Calculated properties

| formula | symmetry | system | functional | elastic-constant Debye temperature T<sub>D</sub> [K] |
|---|---|---|---|---|
| SrMgAg<sub>2</sub>Au<sub>3</sub> | C2, No. 5 | at the lattice parameters of CaMgAg<sub>2</sub>Au<sub>3</sub> | DFT (PBEsol) | 211.8 |
| IrSnTe4 | P2/m | - | r2SCAN+D3(BJ) | 202.7 |
| ordered Cd<sub>0.5</sub>Zn<sub>0.5</sub>S<sub>0.75</sub>Se<sub>0.25</sub> | P3m1, No. 156 | - | DFT (PBEsol) | 253.6 |
| ordered Rb<sub>0.5</sub>K<sub>0.5</sub>PbP | P3m1, No. 156 | - | DFT (PBEsol) | 174.4 |
| lutetium orthoniobate (LuNbO<sub>4</sub>) | P2/c, No. 13 | - | DFT (PBEsol) | 433.5 |
| Li<sub>2</sub>CdSiS<sub>2</sub>Te<sub>2</sub> | C2, No. 5 | at the lattice parameters of Li<sub>2</sub>ZnSiS<sub>2</sub>Te<sub>2</sub> | DFT (PBEsol) | 197.6 |
| ordered Ba<sub>0.5</sub>Sr<sub>0.5</sub>CuSF | P4mm, No. 99 | - | r2SCAN meta-GGA | 322.7 |
| YLuLa2O6 | P-3m1 | - | DFT (PBEsol) | 290.8 |